compound; symmetry; method; result
MgWIr2; P4/mmm; DFT (r2SCAN); "Vzz(Ir) 19.0 ×10²¹ V/m²; Ir quadrupolar asymmetry parameter ηQ 0.00; magnitude of e²qQ/h at the Ir site 374 MHz; max. NQR freq. (Ir) 187 MHz"
intermetallic PdCuAu2; P4/mmm; DFT (r2SCAN); "Vzz(Au) 2.47 ×10²¹ V/m²; Au quadrupolar asymmetry parameter ηQ 0.00; magnitude of e²qQ/h at the Au site 32.7 MHz; max. NQR freq. (Au) 16.3 MHz"